Computed values

formula  system  functional  remark  result
Si(100)-(2×1) slab with one NH₂ at the same end of every dimer in a row and one H at the opposite end  surface N atom (bonded to 2 H and Si, and to Si of the adsorbate; donating an H bond to N; 0.1 Å below the adsorbate-free surface's top heavy atom) beside intact adsorbed SiHCl3, surface coverage 0.85 nm⁻²  r2SCAN+rVV10  -  shortest N–H bond 1.02 Å; longest N–H bond 1.03 Å; N-Si bond distance 1.83 Å; N–Si(ads) bond length 2.06 Å; H···N distance of the donated hydrogen bond 2.29 Å
non-crystalline Si₃N₄ functionalized with NH₂ at 4.3 groups/nm² and NH at 4.3 groups/nm²  N atom (bonded to 2 H and C, and to Si of the surface; donating an H bond to N) of intact adsorbed BuNH2, surface coverage 0.86 nm⁻²  r2SCAN+rVV10  one small patch, and a learned potential made the glass; the surface is metastable, as it has a lower form; a bond of the surface opens  shortest N–H bond 1.02 Å; longest N–H bond 1.04 Å; N-C bond distance 1.49 Å; adsorbate–substrate bond distance d(N–Si) 1.89 Å; H···N distance of the donated hydrogen bond 1.89 Å; height z (z = 0 at the top heavy atom of the adsorbate-free surface) 0.0 Å